Calculated properties

According to r²SCAN+rVV10 shifted to the HSE06 gap, Tl3YAc2S6 (thallium yttrium actinium sulfide) (#12) has a calculated blueshift of the absorption onset from the bandgap of 0.70 eV, a direct absorption onset at α = 10 μm⁻¹ of 3.86 eV, an α_dir(589 nm) of 0.00 per μm and an ideal solar cell efficiency for a 0.5 μm thick absorber with direct absorption only of 3.4 %.